Vacancy-assisted zinc migration in MoN (Pnma, #62) (on the Mo site, paired with a V_Mo, axes b < c < a) was studied in optB86b-vdW on r²SCAN geometries (remark: not checked against measurements; the perfect host can distort, which makes this less sure; a structure wasn't relaxed in its final electronic state; activation energies built on it missed their lab check), where its E_m along [010] equals 3.21 eV, its upper bound on E_m for in-plane migration in (100) equals 3.25 eV, its upper-bound activation energy for migration in three dimensions equals 3.62 eV and its E_saddle,max (solute hops) − E_min (solute–vacancy pair) equals 0.22 eV.
Vacancy-assisted magnesium migration in MoC (P6̄m2, #187) (substituting for Mo, as a complex with a vacant Mo site) was studied in PBEsol on r²SCAN geometries (remark: not checked against measurements; activation energies built on it missed their lab check), where its activation energy for migration within the (001) plane equals 3.04 eV, its upper-bound activation energy for migration in three dimensions equals 3.47 eV and its E_saddle,max (solute hops) − E_min (solute–vacancy pair) equals 1.19 eV.
Vacancy-assisted germanium migration in MoP (P6̄m2, #187) (substituting for Mo, as a complex with a vacant Mo site) was studied in RPBE on r²SCAN geometries (remark: not checked against measurements; a structure wasn't relaxed in its final electronic state; an upper bound; activation energies built on it missed their lab check), where its activation energy for migration within the (001) plane equals 3.66 eV, its upper-bound activation energy for migration in three dimensions equals 4.59 eV and its E_saddle,max (solute hops) − E_min (solute–vacancy pair) equals 3.68 eV.
Copper hopping between interstitial positions in Ni₃Si (Pm3̄m, #221) was studied in r2SCAN (remark: not checked against measurements), where its activation energy for migration within the (100) plane equals 0.41 eV, its migration energy for three-dimensional diffusion equals 1.28 eV, its dissolution energy of Cu at the rate-limiting saddle point (reference: bulk copper) equals 4.48 eV, its true interstitial energy above the ground-state configuration on a host lattice site equals 0.28 eV and its diffusion barrier between interstitial sites, excluding paths that rest on a host atom's site equals 1.06 eV.
Vacancy-assisted silver migration in Mo₂C (Pbcn, #60) (Mo-site substitution plus Mo vacancy, a < c < b cell convention) was studied in optB86b-vdW on r²SCAN geometries (remark: not checked against measurements; activation energies built on it missed their lab check), where its migration energy for three-dimensional diffusion equals 2.96 eV and its E_saddle,max (solute hops) − E_min (solute–vacancy pair) equals 1.33 eV.
in-plane migration of the substitutional Ru plus Al-site vacancy pair along the Σ3 (111)[11̄0] symmetric tilt boundary of RhAl with the CsCl structure was studied in r2SCAN (remark: not checked against measurements; the defect's lowest form includes an antisite, and might come apart; a path might leave an antisite behind; not relaxed in its magnetic state; a lower path may exist), where its activation energy for migration along [11̄0] equals 1.82 eV, its activation energy for migration along [112̄] equals 1.82 eV, its lowest activation energy for migration along the boundary minus that in the bulk equals -1.31 eV and its migration barrier in the easiest direction minus the bulk's, plus the segregation energy equals -2.58 eV.
Within rev-vdW-DF2, diffusion of the interstitial C in bulk C54 TiSi2 (remark: the same calculation in r2SCAN missed its lab check) is found to have an E_mig of 0.85 eV.
Vacancy-assisted silicon migration in AlTa₂C (P6₃/mmc, #194) (substituting for Al, as a complex with a vacant Al site) was studied in HSE06 on r²SCAN geometries (remark: not checked against measurements; a hybrid on so coarse a k-mesh is unreliable in a metal; activation energies built on it missed their lab check), where its activation energy for migration within the (001) plane equals 0.75 eV.
Zinc hopping between interstitial positions in HfC (Fm3̄m, #225) was studied in r2SCAN (remark: not checked against measurements), where its migration energy for three-dimensional diffusion equals 1.72 eV and its dissolution energy of Zn at the rate-limiting saddle point (reference: bulk zinc) equals 7.99 eV.
Within r2SCAN, vacancy-assisted chromium migration in MoSi₂ (I4/mmm, #139) (substituting for Mo, as a complex with a vacant Mo site) (remark: not checked against measurements; an upper bound; activation energies built on it missed their lab check) is found to have an activation energy for migration within the (001) plane of 6.36 eV, an upper-bound activation energy for migration in three dimensions of 8.08 eV and an E_saddle,max (solute hops) − E_min (solute–vacancy pair) of 5.21 eV.
Nb migration by the vacancy mechanism in Ta2C (P-3m1) (on Ta's site, paired with a vacancy of Ta) was studied in optB86b-vdW on r²SCAN geometries (remark: not checked against measurements; activation energies built on it missed their lab check), where its activation energy for migration within the (001) plane equals 3.03 eV, its upper-bound activation energy for migration in three dimensions equals 5.77 eV and its E_saddle,max (solute hops) − E_min (solute–vacancy pair) equals 2.58 eV.
Tin hopping between interstitial positions in RuSi (Pm3̄m, #221) was studied in r2SCAN (remark: not checked against measurements), where its migration energy for three-dimensional diffusion equals 3.18 eV and its dissolution energy of Sn at the rate-limiting saddle point (reference: bulk tin) equals 11.68 eV.
Copper hopping between interstitial positions in Ta₄N₃ (I4/mmm, #139) (ordered-vacancy NaCl-type structure) was studied in RPBE on r²SCAN geometries (remark: not checked against measurements; a lower path may be missing), where its activation energy for migration within the (001) plane equals 4.02 eV, its upper-bound activation energy for migration in three dimensions equals 4.24 eV and its dissolution energy of Cu at the rate-limiting saddle point (reference: bulk copper) equals 7.37 eV.
Zinc hopping between interstitial positions in Ni₂Si (Pnma, #62) (b is the shortest and c the longest lattice vector) was studied in optB86b-vdW on r²SCAN geometries (remark: not checked against measurements), where its E_m along [010] equals 0.76 eV, its migration energy for three-dimensional diffusion equals 1.06 eV, its dissolution energy of Zn at the rate-limiting saddle point (reference: bulk zinc) equals 4.39 eV, its true interstitial energy above the ground-state configuration on a host lattice site equals 0.56 eV and its diffusion barrier between interstitial sites, excluding paths that rest on a host atom's site equals 0.51 eV.
Within PBEsol on r²SCAN geometries, vacancy-assisted yttrium migration in Ti₂CN (I4₁/amd, #141) (atomically ordered alloy, impurity substituting for titanium and paired with a vacant titanium site) (remark: not checked against measurements; activation energies built on it missed their lab check) is found to have a migration energy for three-dimensional diffusion of 4.46 eV and an E_saddle,max (solute hops) − E_min (solute–vacancy pair) of 4.19 eV.
Within r2SCAN, vacancy-assisted indium migration in ZrN (Fm3̄m, #225) (substituting for N, as a complex with a vacant N site) (remark: not checked against measurements; activation energies built on it missed their lab check) is found to have a migration energy for three-dimensional diffusion of 3.18 eV and an E_saddle,max (solute hops) − E_min (solute–vacancy pair) of 2.27 eV.
Within PBEsol on r²SCAN geometries, manganese hopping between interstitial positions in HfB₂ (P6/mmm, #191) (remark: not checked against measurements) is found to have an activation energy for migration within the (001) plane of 1.33 eV, a migration energy for three-dimensional diffusion of 1.88 eV, a true interstitial energy above the ground-state configuration on a host lattice site of 0.91 eV and a diffusion barrier between interstitial sites, excluding paths that rest on a host atom's site of 0.42 eV.
Vacancy-assisted potassium migration in Nb₄N₃ (I4/mmm, #139) (substituting for Nb, as a complex with a vacant Nb site) was studied in optB86b-vdW on r²SCAN geometries (remark: not checked against measurements; activation energies built on it missed their lab check), where its activation energy for migration within the (001) plane equals 3.62 eV, its upper-bound activation energy for migration in three dimensions equals 4.69 eV and its E_saddle,max (solute hops) − E_min (solute–vacancy pair) equals 2.88 eV.
diffusion of the interstitial O along the (101) twin boundary in MnP-type NiSi was studied in RPBE (remark: not checked against measurements; some host atoms leave their sites in the lowest form), where its activation energy for migration along [010] equals 1.33 eV, its activation energy for migration along [1̄01] equals 1.50 eV, its lowest activation energy for migration along the boundary minus that in the bulk equals 0.82 eV and its migration barrier in the easiest direction minus the bulk's, plus the segregation energy equals -0.89 eV.
Within RPBE on r²SCAN geometries, Sc migration by the vacancy mechanism in ScAl (Pm-3m) (self-diffusion) (remark: not checked against measurements; the whole cell distorts, so it may depend on the cell's size; an upper bound; activation energies built on it missed their lab check) is found to have a migration energy for three-dimensional diffusion of 1.30 eV.
Co migration by the vacancy mechanism in ZrC (Fm-3m) (on Zr's site, paired with a vacancy of Zr) was studied in RPBE on r²SCAN geometries (remark: not checked against measurements; a lower path may be missing; activation energies built on it missed their lab check), where its migration energy for three-dimensional diffusion equals 4.38 eV and its E_saddle,max (solute hops) − E_min (solute–vacancy pair) equals 4.38 eV.
Within RPBE, diffusion of the pair of substitutional Co and a vacancy on Cu sites in bulk θ-CuAl2 (remark: not checked against measurements) is found to have an E_mig of 1.87 eV.
Within r2SCAN, vacancy-assisted lanthanum migration in NbN (P6̄m2, #187) (substituting for Nb, as a complex with a vacant Nb site) (remark: not checked against measurements; activation energies built on it missed their lab check) is found to have an activation energy for migration within the (001) plane of 3.49 eV, an upper-bound activation energy for migration in three dimensions of 3.79 eV and an E_saddle,max (solute hops) − E_min (solute–vacancy pair) of 1.15 eV.
Cadmium hopping between interstitial positions in WSi₂ (I4/mmm, #139) was studied in PBEsol on r²SCAN geometries (remark: not checked against measurements; a lower, disordered structure isn't counted), where its activation energy for migration within the (001) plane equals 1.08 eV and its upper-bound activation energy for migration in three dimensions equals 3.48 eV.